DFT results

Formula  Space group  Method  Result
Ba3P4O13  P-1  DFT-r2SCAN  mean Bader atomic volume of barium 24.5 Å3; mean Bader atomic volume of phosphorus 2.9 Å3; mean Bader atomic volume of oxygen 16.7 Å3
Sc13Mg2  P-1, No. 2  DFT-r2SCAN  electronic density of states at the Fermi level N(E_F) 1.10 per eV per atom